clean monoclinic HfO2(-111) surface, Cl atom (bonded to Mo, and to Hf of the surface; Cl-Mo 2.60 Å, Cl-surface Hf 2.65 Å) of intact adsorbed MoOCl4, coverage 0.76 per nm² by HSE06 ΔSCF on r²SCAN+rVV10 geometries (remark: its lab check passed, but had no case like this) → Cl 2p3/2 BE (vs. E_vac of the adsorbate-free surface, one-point calibration to experiment) 203.81 eV
m-phase HfO2(001) contacted on both sides by TaN(001), added Cl atom (bonded to 1 Ta at 2.48 Å and 2 Hf at 2.52 to 2.56 Å; 2.2 Å into the monoclinic HfO2(001) from the electrode's outer plane) at Cl on O's site (2.2 Å into the monoclinic HfO2(001) from the electrode's outer plane) in a stack by LAK ΔSCF on r²SCAN geometries (remark: atoms' shifts narrowly missed their lab check; one small model of the interface; the stack has a lower, rebuilt form; the oxide's binding energies are probably too high) → Cl 2p3/2 BE (vs. EF, calibrated to one measured line) 201.12 eV
pristine NiAl(110), Cl atom (bonded to W) of intact adsorbed WOCl4, coverage 1.08 per nm² by PBEsol ΔSCF on r²SCAN+rVV10 geometries (remark: its lab check passed, but had no case like this; partly dissociated, with a bond stretched by over 18%; a charge-transfer final state, so the main line may lie higher) → Cl 2p3/2 binding energy (referenced to the Fermi level, calibrated to one measured line) 197.95 eV
clean monoclinic ZrO2(-111) surface, Cl atom (bonded to Si) of intact adsorbed SiH2Cl2, coverage 0.75 per nm² by HSE06 ΔSCF on r²SCAN+rVV10 geometries (remark: its lab check passed, but had no case like this; at best metastable, as a reacted form is lower) → Cl 2p3/2 BE (vs. E_vac of the adsorbate-free surface, one-point calibration to experiment) 203.34 eV